Simulation summary

We ran binary-encounter-Bethe (BEB) theory on G0W0 levels//ωB97X-D3(BJ) on gaseous IrOI (name: iodooxoiridium) (remark: not checked against measurements; a ground state's spin is unsure; spin-contaminated) and found that its Maxwellian-averaged ionization rate coefficient at an electron temperature of 2 eV is 5.1e-16 m³/s, its Maxwellian-averaged ionization rate coefficient at an electron temperature of 3 eV is 3.8e-15 m³/s, its Maxwellian-averaged ionization rate coefficient at an electron temperature of 5 eV is 2.2e-14 m³/s and its Maxwellian-averaged ionization rate coefficient at an electron temperature of 10 eV is 1e-13 m³/s.
We ran binary-encounter-Bethe (BEB) theory on G0W0 levels//ωB97X-D3(BJ) on gaseous HfCl3(NC4H8) (name: trichloro(pyrrolidino)hafnium) (remark: not checked against measurements) and found that its Maxwellian-averaged ionization rate coefficient at an electron temperature of 2 eV is 5.3e-16 m³/s, its Maxwellian-averaged ionization rate coefficient at an electron temperature of 3 eV is 5e-15 m³/s, its Maxwellian-averaged ionization rate coefficient at an electron temperature of 5 eV is 3.5e-14 m³/s and its Maxwellian-averaged ionization rate coefficient at an electron temperature of 10 eV is 1.9e-13 m³/s.
We ran binary-encounter-Bethe (BEB) theory on G0W0 levels//ωB97X-D3(BJ) on gaseous Pt(MeCp)Me2 (name: dimethyl(methylcyclopentadienyl)platinum) (remark: not checked against measurements) and found that its Maxwellian-averaged ionization rate coefficient at an electron temperature of 2 eV is 1.5e-15 m³/s, its Maxwellian-averaged ionization rate coefficient at an electron temperature of 3 eV is 9.2e-15 m³/s, its Maxwellian-averaged ionization rate coefficient at an electron temperature of 5 eV is 5e-14 m³/s and its Maxwellian-averaged ionization rate coefficient at an electron temperature of 10 eV is 2.3e-13 m³/s.
When gaseous Hf(OMe)4(py) (name: tetramethoxo(pyridine)hafnium) is calculated with binary-encounter-Bethe (BEB) theory on Hartree-Fock orbitals with an ωB97M-V threshold (remark: not checked against measurements), the Maxwellian-averaged ionization rate coefficient at an electron temperature of 2 eV is 8.4e-16 m³/s, the Maxwellian-averaged ionization rate coefficient at an electron temperature of 3 eV is 6.4e-15 m³/s, the Maxwellian-averaged ionization rate coefficient at an electron temperature of 5 eV is 4.1e-14 m³/s and the Maxwellian-averaged ionization rate coefficient at an electron temperature of 10 eV is 2.2e-13 m³/s.
When gaseous HfF4(py) (name: tetrafluoro(pyridine)hafnium) is calculated with binary-encounter-Bethe (BEB) theory on G0W0 levels//ωB97X-D3(BJ) (remark: not checked against measurements), the Maxwellian-averaged ionization rate coefficient at an electron temperature of 2 eV is 1.9e-16 m³/s, the Maxwellian-averaged ionization rate coefficient at an electron temperature of 3 eV is 2.1e-15 m³/s, the Maxwellian-averaged ionization rate coefficient at an electron temperature of 5 eV is 1.8e-14 m³/s and the Maxwellian-averaged ionization rate coefficient at an electron temperature of 10 eV is 1.1e-13 m³/s.
When gaseous HfMeF2 (name: difluoro(methyl)hafnium) is calculated with binary-encounter-Bethe (BEB) theory on G0W0 levels//ωB97X-D3(BJ) (remark: not checked against measurements), the Maxwellian-averaged ionization rate coefficient at an electron temperature of 2 eV is 4.6e-16 m³/s, the Maxwellian-averaged ionization rate coefficient at an electron temperature of 3 eV is 2.7e-15 m³/s, the Maxwellian-averaged ionization rate coefficient at an electron temperature of 5 eV is 1.5e-14 m³/s and the Maxwellian-averaged ionization rate coefficient at an electron temperature of 10 eV is 7e-14 m³/s.
We ran binary-encounter-Bethe (BEB) theory on G0W0 levels//ωB97X-D3(BJ) on gaseous WF5(OH) (name: pentafluoro(hydroxo)tungsten) (remark: not checked against measurements) and found that its Maxwellian-averaged ionization rate coefficient at an electron temperature of 2 eV is 3.1e-17 m³/s, its Maxwellian-averaged ionization rate coefficient at an electron temperature of 3 eV is 5.3e-16 m³/s, its Maxwellian-averaged ionization rate coefficient at an electron temperature of 5 eV is 6.1e-15 m³/s and its Maxwellian-averaged ionization rate coefficient at an electron temperature of 10 eV is 4.9e-14 m³/s.
When gaseous 1,4-C6H4F2 (name: 1,4-difluorobenzene) is calculated with binary-encounter-Bethe (BEB) theory on G0W0 levels//ωB97X-D3(BJ) (remark: not checked against measurements), the Maxwellian-averaged ionization rate coefficient at an electron temperature of 2 eV is 3.1e-16 m³/s, the Maxwellian-averaged ionization rate coefficient at an electron temperature of 3 eV is 2.4e-15 m³/s, the Maxwellian-averaged ionization rate coefficient at an electron temperature of 5 eV is 1.6e-14 m³/s and the Maxwellian-averaged ionization rate coefficient at an electron temperature of 10 eV is 8.7e-14 m³/s.
We ran binary-encounter-Bethe (BEB) theory on G0W0 levels//ωB97X-D3(BJ) on gaseous TaCl3(OtBu) (name: (tert-butoxo)trichlorotantalum) (remark: not checked against measurements) and found that its Maxwellian-averaged ionization rate coefficient at an electron temperature of 2 eV is 7.6e-16 m³/s, its Maxwellian-averaged ionization rate coefficient at an electron temperature of 3 eV is 5.7e-15 m³/s, its Maxwellian-averaged ionization rate coefficient at an electron temperature of 5 eV is 3.7e-14 m³/s and its Maxwellian-averaged ionization rate coefficient at an electron temperature of 10 eV is 1.9e-13 m³/s.
We ran binary-encounter-Bethe (BEB) theory on G0W0 levels//ωB97X-D3(BJ) on gaseous Hf(NMe2)4 (name: tetrakis(dimethylamido)hafnium (TDMAH)) (remark: not checked against measurements) and found that its Maxwellian-averaged ionization rate coefficient at an electron temperature of 2 eV is 1.9e-15 m³/s, its Maxwellian-averaged ionization rate coefficient at an electron temperature of 3 eV is 1.2e-14 m³/s, its Maxwellian-averaged ionization rate coefficient at an electron temperature of 5 eV is 6.3e-14 m³/s and its Maxwellian-averaged ionization rate coefficient at an electron temperature of 10 eV is 3e-13 m³/s.
When gaseous MoMeF2 (name: difluoro(methyl)molybdenum) is calculated with binary-encounter-Bethe (BEB) theory on G0W0 levels//ωB97X-D3(BJ) (remark: not checked against measurements), the Maxwellian-averaged ionization rate coefficient at an electron temperature of 2 eV is 2.8e-16 m³/s, the Maxwellian-averaged ionization rate coefficient at an electron temperature of 3 eV is 2.1e-15 m³/s, the Maxwellian-averaged ionization rate coefficient at an electron temperature of 5 eV is 1.3e-14 m³/s and the Maxwellian-averaged ionization rate coefficient at an electron temperature of 10 eV is 6.9e-14 m³/s.
When gaseous Ni(CO)3(SMe2) (name: tricarbonyl(dimethyl sulfide)nickel) is calculated with binary-encounter-Bethe (BEB) theory on G0W0 levels//ωB97X-D3(BJ) (remark: not checked against measurements), the Maxwellian-averaged ionization rate coefficient at an electron temperature of 2 eV is 7.9e-16 m³/s, the Maxwellian-averaged ionization rate coefficient at an electron temperature of 3 eV is 4.8e-15 m³/s, the Maxwellian-averaged ionization rate coefficient at an electron temperature of 5 eV is 2.7e-14 m³/s and the Maxwellian-averaged ionization rate coefficient at an electron temperature of 10 eV is 1.4e-13 m³/s.
We ran binary-encounter-Bethe (BEB) theory on G0W0 levels//ωB97X-D3(BJ) on gaseous ZrF3(OH) (name: trifluoro(hydroxo)zirconium) (remark: not checked against measurements) and found that its Maxwellian-averaged ionization rate coefficient at an electron temperature of 2 eV is 4.3e-17 m³/s, its Maxwellian-averaged ionization rate coefficient at an electron temperature of 3 eV is 6.2e-16 m³/s, its Maxwellian-averaged ionization rate coefficient at an electron temperature of 5 eV is 6.2e-15 m³/s and its Maxwellian-averaged ionization rate coefficient at an electron temperature of 10 eV is 4.4e-14 m³/s.
When gaseous VO(OH) (name: hydroxooxovanadium) is calculated with binary-encounter-Bethe (BEB) theory on G0W0 levels//ωB97X-D3(BJ) (remark: not checked against measurements), the Maxwellian-averaged ionization rate coefficient at an electron temperature of 2 eV is 2.4e-16 m³/s, the Maxwellian-averaged ionization rate coefficient at an electron temperature of 3 eV is 1.8e-15 m³/s, the Maxwellian-averaged ionization rate coefficient at an electron temperature of 5 eV is 1.1e-14 m³/s and the Maxwellian-averaged ionization rate coefficient at an electron temperature of 10 eV is 5.5e-14 m³/s.
When gaseous Zr(NCO)(NMe2)3 (name: tris(dimethylamido)(isocyanato)zirconium) is calculated with binary-encounter-Bethe (BEB) theory on G0W0 levels//ωB97X-D3(BJ) (remark: not checked against measurements), the Maxwellian-averaged ionization rate coefficient at an electron temperature of 2 eV is 1.2e-15 m³/s, the Maxwellian-averaged ionization rate coefficient at an electron temperature of 3 eV is 8.2e-15 m³/s, the Maxwellian-averaged ionization rate coefficient at an electron temperature of 5 eV is 4.9e-14 m³/s and the Maxwellian-averaged ionization rate coefficient at an electron temperature of 10 eV is 2.5e-13 m³/s.
When gaseous SeCl(NiPr2) (name: chloro(diisopropylamido)selenium) is calculated with binary-encounter-Bethe (BEB) theory on G0W0 levels//ωB97X-D3(BJ) (remark: not checked against measurements), the Maxwellian-averaged ionization rate coefficient at an electron temperature of 2 eV is 8.4e-16 m³/s, the Maxwellian-averaged ionization rate coefficient at an electron temperature of 3 eV is 6.3e-15 m³/s, the Maxwellian-averaged ionization rate coefficient at an electron temperature of 5 eV is 3.9e-14 m³/s and the Maxwellian-averaged ionization rate coefficient at an electron temperature of 10 eV is 2e-13 m³/s.
When gaseous GeCl(OEt) (name: chloro(ethoxo)germanium) is calculated with binary-encounter-Bethe (BEB) theory on G0W0 levels//ωB97X-D3(BJ) (remark: not checked against measurements), the Maxwellian-averaged ionization rate coefficient at an electron temperature of 2 eV is 3.1e-16 m³/s, the Maxwellian-averaged ionization rate coefficient at an electron temperature of 3 eV is 2.8e-15 m³/s, the Maxwellian-averaged ionization rate coefficient at an electron temperature of 5 eV is 1.9e-14 m³/s and the Maxwellian-averaged ionization rate coefficient at an electron temperature of 10 eV is 1e-13 m³/s.
When gaseous Mg(EtCp)(OH) (name: (ethylcyclopentadienyl)(hydroxo)magnesium) is calculated with binary-encounter-Bethe (BEB) theory on Hartree-Fock orbitals with an ωB97M-V threshold (remark: not checked against measurements), the Maxwellian-averaged ionization rate coefficient at an electron temperature of 2 eV is 7.2e-16 m³/s, the Maxwellian-averaged ionization rate coefficient at an electron temperature of 3 eV is 4.8e-15 m³/s, the Maxwellian-averaged ionization rate coefficient at an electron temperature of 5 eV is 2.8e-14 m³/s and the Maxwellian-averaged ionization rate coefficient at an electron temperature of 10 eV is 1.4e-13 m³/s.
When gaseous CH2ClBr (name: bromochloromethane) is calculated with binary-encounter-Bethe (BEB) theory on G0W0 levels//ωB97X-D3(BJ) (remark: not checked against measurements), the Maxwellian-averaged ionization rate coefficient at an electron temperature of 2 eV is 2.5e-16 m³/s, the Maxwellian-averaged ionization rate coefficient at an electron temperature of 3 eV is 2.2e-15 m³/s, the Maxwellian-averaged ionization rate coefficient at an electron temperature of 5 eV is 1.5e-14 m³/s and the Maxwellian-averaged ionization rate coefficient at an electron temperature of 10 eV is 7.6e-14 m³/s.
When gaseous Ti(NHMe)(NMe2)3 (name: tris(dimethylamido)(methylamido)titanium) is calculated with binary-encounter-Bethe (BEB) theory on G0W0 levels//ωB97X-D3(BJ) (remark: not checked against measurements), the Maxwellian-averaged ionization rate coefficient at an electron temperature of 2 eV is 1.7e-15 m³/s, the Maxwellian-averaged ionization rate coefficient at an electron temperature of 3 eV is 1.1e-14 m³/s, the Maxwellian-averaged ionization rate coefficient at an electron temperature of 5 eV is 5.8e-14 m³/s and the Maxwellian-averaged ionization rate coefficient at an electron temperature of 10 eV is 2.7e-13 m³/s.
When gaseous IrCp(CO)(PMe3) (name: carbonyl(cyclopentadienyl)(trimethylphosphine)iridium) is calculated with binary-encounter-Bethe (BEB) theory on G0W0 levels//ωB97X-D3(BJ) (remark: not checked against measurements), the Maxwellian-averaged ionization rate coefficient at an electron temperature of 2 eV is 2.6e-15 m³/s, the Maxwellian-averaged ionization rate coefficient at an electron temperature of 3 eV is 1.4e-14 m³/s, the Maxwellian-averaged ionization rate coefficient at an electron temperature of 5 eV is 6.7e-14 m³/s and the Maxwellian-averaged ionization rate coefficient at an electron temperature of 10 eV is 2.9e-13 m³/s.
We ran binary-encounter-Bethe (BEB) theory on G0W0 levels//ωB97X-D3(BJ) on gaseous Ni(CO)3(NCMe) (name: (acetonitrile)tricarbonylnickel) (remark: not checked against measurements) and found that its Maxwellian-averaged ionization rate coefficient at an electron temperature of 2 eV is 8.2e-16 m³/s, its Maxwellian-averaged ionization rate coefficient at an electron temperature of 3 eV is 4.5e-15 m³/s, its Maxwellian-averaged ionization rate coefficient at an electron temperature of 5 eV is 2.4e-14 m³/s and its Maxwellian-averaged ionization rate coefficient at an electron temperature of 10 eV is 1.2e-13 m³/s.
When gaseous ClO2F (name: fluorodioxochlorine) is calculated with binary-encounter-Bethe (BEB) theory on G0W0 levels//ωB97X-D3(BJ) (remark: not checked against measurements), the Maxwellian-averaged ionization rate coefficient at an electron temperature of 2 eV is 3e-17 m³/s, the Maxwellian-averaged ionization rate coefficient at an electron temperature of 3 eV is 4.2e-16 m³/s, the Maxwellian-averaged ionization rate coefficient at an electron temperature of 5 eV is 4.2e-15 m³/s and the Maxwellian-averaged ionization rate coefficient at an electron temperature of 10 eV is 3.1e-14 m³/s.
We ran binary-encounter-Bethe (BEB) theory on G0W0 levels//ωB97X-D3(BJ) on gaseous PtBr (name: platinum monobromide) (remark: not checked against measurements) and found that its Maxwellian-averaged ionization rate coefficient at an electron temperature of 2 eV is 6.4e-16 m³/s, its Maxwellian-averaged ionization rate coefficient at an electron temperature of 3 eV is 4.4e-15 m³/s, its Maxwellian-averaged ionization rate coefficient at an electron temperature of 5 eV is 2.4e-14 m³/s and its Maxwellian-averaged ionization rate coefficient at an electron temperature of 10 eV is 1e-13 m³/s.